{"compound": "CuSe4Zr2", "space_group": "Fd-3m", "system": "+1% biaxial strain in the (110) plane, other dimensions held", "method": "PBEsol", "computed energy band gap [eV]": 0.00}